First-principles data

We ran ωB97M-V//r2SCAN+rVV10 on the reaction O-H* + O-HfCl3* → (O)2HfCl2* + HCl (later ligand exchange; following O-H* + HfCl4 → O-HfCl3* + HCl; the grafted Hf is bonded to two O and one OH of the surface) on hydroxylated monoclinic ZrO2(001), with 7.5 bridging OH per nm² (1.07 nm² cell) (remark: r2SCAN+rVV10 missed its lab check on barriers; a lower path may exist; the path ends above the lowest product, and the step's own rise may be far lower; the saddle may be that of another motion) and found that its overall activation energy, largest rise from any state to a later one, with desorption included is 2.47 eV.